DFT results

Calculations on an α-In2Se3-type monolayer of AlInTe3 (Te-Al-Te-In-Te from the bottom) (polar structure (tetrahedral metal below), homogeneous reversal with the lattice fixed, starting from tetrahedral metal below and octahedral above, s is the all-atom path length) with r²SCAN+rVV10 (remark: not checked against measurements) yield an out-of-plane offset of the central anion from the metals' mean height, positive upward, at s = 5.06 Å of -0.55 angstrom.